First-principles data

YSc2MgRh4 (R-3m) | DFT (r2SCAN) | states at the Fermi level 0.30 per eV per atom
cubic ScPdCuAl (F-43m) | DFT (r2SCAN) | states at the Fermi level 0.49 per eV per atom
monoclinic Sc4SbPSe2 (P2/m) | DFT (r2SCAN) | states at the Fermi level 0.46 per eV per atom
tetragonal MgPd14Pt (P4/mmm) | DFT (r2SCAN) | states at the Fermi level 1.22 per eV per atom
tetragonal LaMgPdSn2 (I-4m2) | DFT (r2SCAN) | states at the Fermi level 0.26 per eV per atom
monoclinic Y6BiSb2Se3 (C2/m) | r2SCAN+rVV10 | states at the Fermi level 0.39 per eV per atom
monoclinic Tb3Pd7P4 (C2/m) | DFT (r2SCAN) | states at the Fermi level 0.54 per eV per atom
tetragonal La2MgRh3Sn4 (P-4m2) | DFT (r2SCAN) | states at the Fermi level 0.63 per eV per atom
orthorhombic LaScNi10 (Pmmm) | DFT (r2SCAN) | states at the Fermi level 0.72 per eV per atom
Zr8Co2Zn (C2/m) | DFT (r2SCAN) | states at the Fermi level 0.53 per eV per atom
monoclinic Cs6Rb2Au2O (C2/m) | DFT (r2SCAN) | states at the Fermi level 0.51 per eV per atom
hexagonal Ti6Al2Ge (P-62m) | DFT (r2SCAN) | states at the Fermi level 0.76 per eV per atom